The (Sn_Ga–S_As) defect complex in zinc-blende GaAs (F-43m) (charge 0, atom: As with 3 Ga at 2.42 to 2.44 Å and 1 Sn at 2.68 Å, 2.7 Å from the defect) was studied in PBEsol ΔSCF on r²SCAN geometries (remark: such values missed their lab check; one k-point can split like atoms by about 0.3 eV), where its core-level As 3d binding-energy shift (relative to the perfect crystal) equals -0.19 eV.
Within HSE06 ΔSCF, an As atom (bonded to 1 Al at 2.38 Å, 1 As at 2.48 Å and 2 Ga at 2.48 to 2.53 Å; 2.5 Å from the defect's centre; 1.4 Å into the GaAs from the interface) at an As dangling bond (backed by two Ga and one As) (charge -1; 1.2 Å into the GaAs from the interface) in a stack of Al2O3 on the As-terminated (001) face of GaAs (remark: atoms' shifts narrowly missed their lab check; one small model of the interface) is found to have a core-level As 3d binding-energy shift (relative to the same atom without the defect) of -0.59 eV.
Within HSE06 ΔSCF on r²SCAN geometries, In on As's site in CuAu-I ordered InGaAs2 (P-4m2) (In and Ga in alternate (001) planes (the real alloy is mostly random), charge +2, atom: As with 2 Ga at 2.50 to 2.51 Å and 2 In at 2.62 to 2.69 Å, 4.1 Å from the defect) (remark: such values missed their lab check; the ground state's spin is unsure; one k-point can split like atoms by about 0.3 eV) is found to have a core-level As 3d binding-energy shift (relative to the perfect crystal) of 0.56 eV.
The (V_Ga–As_N) defect complex in wurtzite GaN (charge -3, atom: As with 3 Ga at 2.32 to 2.33 Å and 3 N at 2.88 to 2.92 Å, part of the defect) was studied in PBEsol ΔSCF on r²SCAN geometries (remark: such values missed their lab check), where its core-level As 3d binding-energy shift (relative to As on Ga's site at charge +2) equals -6.29 eV.
Within PBEsol ΔSCF on r²SCAN geometries, the (Ga_Ge–As_Ge) defect complex in tetragonal GeO2 (charge 0, atom: As with 6 O at 1.80 to 1.87 Å, part of the defect) (remark: such values missed their lab check) is found to have a core-level As 3d binding-energy shift (relative to As on Ge's site at charge +1) of -0.43 eV.
The (H_i–Si_Al) defect complex in B3 AlAs (charge 0, atom: As with 1 Si at 2.39 Å and 3 Al at 2.47 Å, 2.4 Å from the defect) was studied in r²SCAN ΔSCF (remark: such values missed their lab check; one k-point can split like atoms by about 0.3 eV), where its core-level As 3d binding-energy shift (relative to the perfect crystal) equals 0.24 eV, its initial-state part of the As 3d shift (relative to the perfect crystal) equals 0.32 eV and its final-state (screening) part of the As 3d shift (relative to the perfect crystal) equals -0.08 eV.
Within r²SCAN ΔSCF on HSE06 geometries, an As atom (bonded to 2 Ga at 2.52 to 2.56 Å, 1 As at 2.57 Å and 1 In at 2.78 Å; 1.8 Å from the defect's centre; 1.4 Å into the In0.5Ga0.5As from the interface) at an As dangling bond (backed by two Ga and one In) with added F (charge 0; 0.3 Å into the amorphous Al2O3 from the interface) in a stack of Al2O3 on (110)-oriented In0.5Ga0.5As (remark: atoms' shifts narrowly missed their lab check; one small model of the interface; the alloy is an ordered stand-in; the passivant doesn't stay bonded at the defect; the defect has rebonded away from its first site) is found to have a core-level As 3d binding-energy shift (relative to the mean line inside the In0.5Ga0.5As without the defect) of 0.35 eV.